HSE06+D3(BJ) predicts that a near-interface O dangling bond back-bonded to two Hf for amorphous HfO2 on monolayer MoS2 (1.2 Å into the amorphous HfO2 from interface 1, Fermi level at the VBM of monolayer MoS2, against H2 molecules) (remark: one site in one model; not checked against measurements) has a formation energy in charge state 0, referenced to the H-passivated site of 2.88 eV and a formation energy in charge state -1, referenced to the H-passivated site of 3.31 eV. ωB97M-V//r²SCAN+rVV10 gives the reaction NH2* + nPrCOOH → C4H7O2* + NH3 (nPrCOOH = butanoic acid) on amorphous Si3N4 with 4.3 NH2 and 4.3 NH per 100 Å² of surface (surface cell area 1.16 nm²) (remark: r2SCAN+rVV10 missed its lab check on barriers; its edge-sharing tetrahedra may be unusually reactive; one patch of a glass that a learned potential made; the slab has a lower form) an activation energy from the adsorbed state of 0.87 eV and a transition-state level, with the zero of energy at the separated reactants of -0.21 eV. r²SCAN molecular dynamics predicts that one impact of a neutral 50 eV Ar atom on Si(100)-(2×1), with one Br on each dimer atom (incident at 75° from the normal, on a line that passes 1.68 Å from Br 2.1 Å above the top and 0.29 Å from Br 2.1 Å above the top, slab at 0 K, depths below the host's highest atom, negative above it) (remark: one trajectory, not a mean) has a shortest projectile–atom distance in the 25.9 fs snapshot of 2.54 Å, a shortest projectile–atom distance in the 30.2 fs snapshot of 2.30 Å, a shortest projectile–atom distance in the 55.7 fs snapshot of 2.67 Å, a shortest projectile–atom distance in the 81.5 fs snapshot of 2.10 Å, a shortest projectile–atom distance in the 84.2 fs snapshot of 2.04 Å and a shortest projectile–atom distance in the 99.1 fs snapshot of 3.16 Å. r²SCAN with HSE06 band edges + a polaron self-interaction correction gives a hydrogen interstitial defect (H(i)) in cubic CeO2 (remark: a charge may not be stable; such peaks were too low in GaN; not checked against measurements) a luminescence band maximum for radiative capture of a hole by the defect with charge 0 of 2.60 eV. rev-vdW-DF2//r²SCAN+rVV10 gives the reaction Mo(PhEt)2 → C16H19Mo* + H* (by C-H scission, on the surface's metal atoms; Mo(PhEt)2 = bis(ethylbenzene)molybdenum) at a full inhibitor layer of trimethoxy(propyl)silane (bound by Si(nPr)(OMe)3 → SiC5H13O2* + CH3O*; 1.7 per nm²) on bare TiN(100) (1.78 nm² cell) (remark: not checked against measurements) an energy of the adsorbed products relative to the separated reactants of 0.91 eV. LAK on r²SCAN geometries gives Ti-doped InGaZnO4 (R3m, 6.25% of Zn sites, 7.7×10²⁰ cm⁻³) (non-SOC calculation, crystal with distinct Ga and Zn layers, ordered array of charge-neutral dopants, undoped lattice constants from r2SCAN) (remark: the same calculation in HSE06 missed its lab check) a rigid-band blue shift of the absorption edge of the undoped host at the same electron density of 1.409 eV, an electron optical mass (pristine host, rigid-band model, same carrier concentration) of 0.497 m_0 and a bare plasma frequency ω_p of the pristine host under rigid-band n-type doping to the same carrier density of 2.06 eV. r²SCAN+rVV10 gives polar orthorhombic (Pca21) Hf0.5Zr0.5O2 with Sc on 6.25% of the cation sites and compensating vacancies on 1.56% of the O sites ((111)-oriented film at 0% epitaxial strain, biaxial, one Hf15Zr15Sc2O63 special quasirandom structure, uniform switching through the Pbcm phase, oxygen ions passing through the cation planes) (remark: not checked against measurements) a ferroelectric switching barrier of 151.4 meV per formula unit, a total energy change on polarization reversal with the dopant configuration frozen of 2.6 meV per formula unit, a ½ΔP on switching, c-axis component of 66.8 μC/cm² and a P_s (⊥ film plane) of 38.9 μC/cm². RPBE on r²SCAN geometries gives vacancy-assisted titanium migration in cubic NiAl (space group Pm-3m, no. 221) (on the Al sublattice, in a pair with one Al vacancy) (remark: the same calculation in r2SCAN missed its lab check; an upper bound) an extrinsic diffusion activation energy (fixed vacancy concentration) of 1.61 eV. optB88-vdW//rev-vdW-DF2 gives an adlayer of atomic F on Ir(111) (1.03 nm² cell) (remark: at best metastable in rev-vdW-DF2; a forced packing, past saturation) a mean energy of formation per adsorbate from F2(g) at 21.3 per nm² of -1.42 eV. r²SCAN+rVV10 predicts that antipolar orthorhombic Pbca ZrO2 with a germanium cation fraction of 6.25% (ε_xx = ε_yy = -2% referred to the polar phase's (001) plane, this phase's own lowest-energy orientation, one SQS realization, Zr30Ge2O64) has a mean atomic charge of Ge from Bader analysis of 2.51 e, a mean atomic charge of Zr from Bader analysis of 2.69 e and a mean atomic charge of O from Bader analysis of -1.34 e. r²SCAN gives the D023 Al3Zr(114) / 7 atomic planes of N-terminated rock-salt TiN(111) / D023 Al3Zr(114) junction (listed from the bottom up, matched at 1:8:1 surface cells, strained by up to 3.6%, close-packed rows parallel, the two leads aligned) (remark: an idealized interface) a net charge per unit area of the bottom Al3Zr from Bader analysis of 17.5 e/nm², a total Bader net charge of the TiN divided by cross-sectional area of -35.0 e/nm² and a net Bader charge per unit area of the upper Al3Zr of 17.5 e/nm². r²SCAN+rVV10 gives tetragonal (P42/nmc) HfO2 with Lu on 6.25% of the cation sites and compensating vacancies on 1.56% of the O sites (stress-free, one quasi-random Hf30Lu2O63 cell) (remark: not checked against measurements) a one third of the trace of the optical dielectric tensor of 4.72. harmonic transition-state theory on RPBE//rev-vdW-DF2 predicts that transfer of the cyclo-CH2CHCHCHCHCH ligand from the Ru adatom of Ru(cyclo-CH2CHCHCHCHCH)* to the Ru(10-15) surface (remark: DFT didn't follow the whole path) has a 200 °C forward rate constant, log10(k/s⁻¹) of -2.4, a 300 °C forward rate constant, log10(k/s⁻¹) of 0.2, a 400 °C forward rate constant, log10(k/s⁻¹) of 2.1 and a lg(k_rev/s⁻¹) at 300 °C, site-normalised, unit coverages of 0.3. r²SCAN predicts that polar orthorhombic (Pca21) HfO2 ((111) film at +2% biaxial strain, uniform polarization reversal with oxygen crossing the cation planes, through Pbcm) (remark: the same calculation in r2SCAN+rVV10 missed its lab check; real films switch at far lower fields) has an E_c,int from the path's maximum slope, forward direction of 18.6 MV/cm and a homogeneous-switching coercive field from the path's steepest slope, backward of 18.5 MV/cm. rev-vdW-DF2 on r²SCAN+rVV10 geometries gives one triplet O2 molecule in amorphous Si2N2O (remark: not checked against measurements; a learned potential made the glass; the search can miss sites where the gas takes an electron or reacts; for the intact gas, which may also react with the glass; in some cells the gas is partly an ion, which semilocal DFT favours, or the gas reacts beyond the saddle, or another electronic state may be lower, or some of the gas's spin passes to the glass) a median activation energy of permeability for 5 model cells (peak of the lowest-barrier path across the glass, gas-phase reference) of 3.23 eV and an activation energy for diffusion, from the most stable site to the top of the easiest path through the glass (median of 5 cells) of 2.77 eV. r²SCAN+rVV10 predicts that a surface O atom (bonded to H, and to C of the adsorbate; accepting an H bond from O, donating an H bond to O; 1.2 Å above the adsorbate-free surface's top heavy atom) beside reacted MeCHO (turned into C2H5O2 (with OH from the slab, on Si)) on α-cristobalite SiO2(101) with 4.9 single silanols per nm² (coverage 0.61 per nm²) (remark: other products may be lower) has a bond length d(O-H) of 0.97 Å, an O–C(ads) bond length of 1.41 Å, a d(H···O) of the donated H-bond of 1.92 Å and a H···A contact length of the accepted hydrogen bond (D = O) of 1.88 Å. PBE0-D3(BJ)/SMD//B3LYP-D4 gives Hf silicate Hf-O scission by HF with H3O⁺ (aqueous, cluster model Hf(OH)3-OSi(OH)3) (via initial addition of the incoming ligand to the metal, 1 M etchant as a preformed complex, 3 added explicit waters) (remark: this method missed its lab check; includes the metal's uptake of water; the metal may hold too few waters; forms with a further bridge, which can be much lower, were left out) a Gibbs free energy of the reactant complex relative to the separated reactants at 25 °C of -73.8 kJ mol⁻¹, a G(TS1) − G(separated reactants) for Hf–F formation at 25 °C of -40.7 kJ mol⁻¹, a ΔG for forming the first intermediate, with the bond unbroken and a new non-water ligand on the metal, from the separate reactants at 25 °C of -114.8 kJ mol⁻¹, a ΔG of TS2 vs. separated reactants (H transfer, 25 °C) of -74.6 kJ mol⁻¹, a G_rel of intermediate 2 after coordination of a new non-water ligand to the metal and before bond cleavage (25 °C, reference: separated reactants) of -77.2 kJ mol⁻¹ and a free energy of the third transition state (Hf-O bond breaking) with respect to the isolated reactants at 25 °C of -47.8 kJ mol⁻¹. PBEsol on HSE06 geometries gives the nitrogen self-interstitial (N(i)) in wurtzite GaN (charge 0, spin 1/2, about Cs symmetry, nucleus: Ga with 4 N at 1.97 to 2.07 Å, 3.41 Å from the atom with the most spin) a nuclear quadrupole coupling constant (NQCC) of gallium-69 of 15.2 MHz and a local spin population from Voronoi analysis of -0.002 electrons. one-shot HSE06 on r²SCAN+rVV10 orbitals and geometries predicts that a freestanding (010)-oriented monoclinic ZrO2 (P21/c) thin film with a thickness of 6 cation layers (in-plane cell optimized, areas taken as A_0 (as cut), no surface passivation) (remark: not checked against measurements; the k-mesh can miss a band edge) has an electron affinity (EA) based on the bulk conduction band edge, averaged over the top and bottom surfaces of 3.48 eV. ωB97M-V without VV10//ωB97X-D3(BJ) gives gaseous AsBr2 (name: arsenic dibromide) a dipole moment of 1.38 D. ωB97X-D3(BJ) predicts that gaseous Mo(CO)5(N2)⁺ (doublet, cation of: pentacarbonyl(dinitrogen)molybdenum) has a center-to-ligand d_min(Mo–C) of 2.079 Å, a longest Mo–C distance from the central atom to a ligand of 2.108 Å, a r(Mo-N) (center to ligand) of 2.211 Å, a minimum bond angle θ(C–Mo–C) of 85 °, a largest angle subtended at Mo by two C atoms of 179 ° and a minimum bond angle θ(C–Mo–N) of 90 °. rev-vdW-DF2 predicts that orthorhombic PdF2 (space group Pbca, no. 61) (remark: open d shells are described poorly without a U) has a closest F–F separation of 2.818 Å and a minimum F-Pd distance of 2.156 Å. HSE06 predicts that an O vacancy near the interface of Al2O3 on Al0.25Ga0.75N(0001) (0.8 Å into the amorphous Al2O3 from interface 1, the Ga face, (0001), of Al0.25Ga0.75N against Al2O3, at a site bonded to 2 Al + 1 Ga) (remark: one site in one model; a metastable level; this method missed its lab check) has a trap energy E_T − E_V for the +1/0 transition, with respect to the Al0.25Ga0.75N valence band of 2.32 eV, an E_CBM(Al0.25Ga0.75N) − ε(+1/0) of 1.40 eV, a thermodynamic transition level ε(+1/0) relative to the valence band maximum of amorphous Al2O3 of 2.61 eV and an energy from the +1/0 transition level up to the amorphous Al2O3 CBM of 2.83 eV. r²SCAN gives a regular Si-Si bond with added F near the SiO2/Si(001) interface (model 3) (in the silicon, 1.6 Å away from interface 1) (remark: one site in one model; the passivant doesn't stay bonded at the defect; the defect moves or rebonds away from this site; not checked against measurements) a passivation reaction energy referenced to molecular F2 (E_F at Si mid-gap, negative = exothermic) of -3.71 eV and a defect passivation energy with HF as the reactant and 1/2 H2 as the byproduct (Fermi energy at the center of the silicon bandgap, negative if exothermic) of -0.90 eV.